Calculated properties

An ordered monolayer of the phosphonic acid C6H7O3P (R-PO(OH)2 → RPO3H* + ½ H2, R = phenyl) on bare CoSi2(111), ending in a Si-Co-Si trilayer (3.28 molecules per nm², 2 per cell) was studied in optB88-vdW on rev-vdW-DF2 geometries (remark: not checked against measurements; noisy by about 0.05 eV), where its work function of the uncoated surface equals 5.31 eV.

Within optB88-vdW on rev-vdW-DF2 geometries, an ordered monolayer of the phosphonic acid C10H6F17O3P (R-PO(OH)2 → RPO3H* + ½ H2, R = 1H,1H,2H,2H-perfluorodecyl) on bare Al(111) (2.42 molecules per nm², 1 per cell) (remark: not checked against measurements; noisy by about 0.05 eV) is found to have a work function of the uncoated surface of 4.23 eV.